DFT results

When a neutral vacant Rh site (Vac_Rh) (site 2 of 3) in La2MnRh4Ge3 in P-4m2, No. 115 (30-atom cell, chemical potentials of the pure elements) is calculated with r2SCAN (remark: not the ground state), the defect formation energy is 2.12 eV.

When EuAuAs(11-20) surface in P63/mmc, No. 194 (d_slab = 8.8 Å) is calculated with r2SCAN, the density of states within about 0.2 eV of the Fermi level is 0.775 states/eV per atom, the spin polarisation near the Fermi level is 91.04 % and the largest spin moment on one atom is 6.912 μB.